Computed values

crystal	space group	system	theory	remark	on-site force constant of N along the softest direction [eV/Å²]	intermediate principal value of the onsite force-constant tensor Φ_ii of the nitrogen atom [eV/Å²]	on-site force constant of N along the stiffest direction [eV/Å²]
cubic BAs	F-43m	As-site N, defect charge -1, 1 unpaired spin, with off-site relaxation of N	HSE	from a small supercell, whose images affect the defect strongly	9.7	27.2	27.2
zinc-blende BP	-	N in an interstitial position, charge state +1	GGA-PBEsol	from a small supercell, whose images affect the defect strongly	4.1	33.6	45.7
zinc-blende Ge0.5Si0.5	F-43m	N in an interstitial position, ordered structure, -1 charge state	GGA-PBEsol	from a small supercell, whose images affect the defect strongly	1.9	11.4	37.4
beta-Si3N4	P63/m	6h N site	r²SCAN	-	9.0	35.3	41.6